Relaxed structures from a DFT study of the aqueous cleavage of the Ge-Ge bond of GeH2(GeH3)-GeH3 (a cluster model of germanium) by OH⁻; 6 further explicit waters

They can include metastable forms and fragments. Learned potentials proposed many of the starting structures.

The reactants' complex (3 Ge, 21 H and 7 O atoms, charge -1, singlet), relaxed in B3LYP-D4 in a continuum of water:
31
pbc="F F F"
Ge 0.275 -0.915 -3.236
Ge -0.369 1.123 -2.07
Ge 1.487 2.7 -2.019
O -0.223 -2.208 3.088
O 1.11 1.486 1.661
O -2.355 -1.922 -0.266
O -2.882 0.323 1.315
O -0.822 0.297 2.888
O 2.22 -0.488 0.168
O 0.3 -2.489 0.4
H -0.835 -1.985 -3.189
H 1.555 -1.517 -2.622
H 0.568 -0.595 -4.718
H -1.569 1.77 -2.799
H -0.819 0.809 -0.632
H 1.244 3.828 -0.992
H 2.797 1.982 -1.636
H 1.689 3.349 -3.405
H 0.576 -2.28 3.631
H 1.824 0.265 0.684
H 0.699 2.122 1.056
H -1.401 -2.095 -0.093
H -2.56 -1.131 0.285
H -2.08 0.343 1.95
H -2.732 1.063 0.707
H 0.329 1.044 2.16
H -1.016 0.716 3.738
H -0.447 -1.207 3.066
H 2.314 -0.15 -0.735
H 0.966 -1.781 0.236
H 0.155 -2.457 1.377

The products' complex (3 Ge, 21 H and 7 O atoms, charge -1, singlet), relaxed in B3LYP-D4 in a continuum of water:
31
pbc="F F F"
Ge 2.132 0.906 2.614
Ge 1.371 -1.237 1.72
Ge 2.564 -0.21 -2.258
O 0.093 -0.952 0.516
O -2.043 2.223 1.58
O -0.158 1.483 -0.231
O -2.092 1.199 -2.219
O -0.536 -2.443 -1.494
O -2.368 -0.628 1.416
O -3.05 -1.264 -1.215
H 3.187 0.72 3.729
H 0.952 1.699 3.218
H 2.767 1.785 1.514
H 0.808 -2.12 2.869
H 2.55 -2.008 1.067
H 1.145 -0.101 -2.842
H 2.798 -1.636 -1.733
H 3.592 0.098 -3.364
H -0.22 -1.882 -0.702
H -1.316 2.077 0.924
H -2.723 2.712 1.092
H 0.001 0.506 0.055
H 0.719 1.86 -0.393
H -2.487 0.349 -1.92
H -1.366 1.353 -1.573
H 2.734 0.798 -1.111
H -0.073 -2.07 -2.258
H -2.41 0.343 1.54
H -1.412 -0.785 1.135
H -2.945 -1.024 -0.263
H -2.216 -1.752 -1.411

An intermediate (3 Ge, 21 H and 7 O atoms, charge -1, singlet), relaxed in B3LYP-D4 in a continuum of water:
31
pbc="F F F"
Ge -2.944 -2.108 -1.357
Ge -1.609 -2.591 0.623
Ge 1.248 -1.221 -2.18
O -0.358 -1.252 0.801
O -0.295 2.113 -1.589
O -1.55 1.245 0.707
O 0.37 2.561 2.275
O 2.919 0.177 0.577
O 1.903 2.722 0.033
O 1.18 -0.09 2.756
H -4.173 -3.038 -1.408
H -2.108 -2.316 -2.632
H -3.425 -0.646 -1.304
H -0.833 -3.923 0.552
H -2.386 -2.485 1.946
H 0.883 -2.51 -3.045
H 2.583 -0.873 -2.987
H 0.323 -0.226 -3.036
H 0.238 -1.223 0.004
H -0.083 1.307 -2.095
H -0.816 1.787 -0.813
H -1.16 0.34 0.757
H -1.01 1.77 1.335
H 0.359 3.355 2.83
H 0.97 2.758 1.507
H 2.43 -0.343 -0.099
H 2.391 0.045 1.4
H 1.183 2.538 -0.616
H 2.336 1.846 0.171
H 0.878 0.843 2.733
H 0.558 -0.563 2.154
